| formula | symmetry | case | theory | remark | result |
|---|---|---|---|---|---|
| diamond cubic Si | Fd-3m | Ge on Si's site next to interstitial H, charge -1, C3v symmetry, local vibrational mode: the highest of 2, mainly a stretch of Si-H | r2SCAN | rough, as the stretch pulls hard on its neighbours | ω$_{harm}$ 1299 cm⁻¹; vibrational wavenumber in the harmonic approximation using a cell with 64 sites and a single k point 1336 cm⁻¹; wavenumber ν̃ in the harmonic approximation for ²H on the defect's H site 929 cm⁻¹ |
| amorphous SiO$_2$ surface carrying 4.1 × 10¹⁴ OH/cm² | - | band of the Si-Cl stretch of Cl bonded to Si (mixed with the skeletal bend at SiH bonded to Cl and two O; one mode per cell) at the reacting site after the step O-SiHCl2* + H2O → O-SiHCl(OH)* + HCl (earlier: SiHCl3 binds at O-H and loses Cl as HCl), cell covering 1.5 square nanometres | r²SCAN+rVV10 | such values missed their lab check in r2SCAN+rVV10; one small patch, and a learned potential made the glass; the product may have lower forms; less sure, as it couples to atoms that were held | harmonic vibrational wavenumber ν̃ 520 cm⁻¹; ω$_{harm}$ (D in place of H) 504 cm⁻¹ |
| α-Al2O3 | R-3c | C on O's site, charge +2, C1 symmetry, local vibrational mode: the only one | HSE06 at r²SCAN's lattice | its lab check passed, but had no case like this; may lie within the host's longitudinal optical band | ω$_{harm}$ 942 cm⁻¹ |
| baddeleyite-type hafnia | - | Sn-C pair (SnHf–CO), charge +4, at a 3-fold site of O, C1 symmetry, local vibrational mode: the 3rd highest of 3, mostly of atoms other than the defect's C | HSE06 at r²SCAN's lattice | its lab check passed, but had no case like this | ω$_{harm}$ 1122 cm⁻¹ |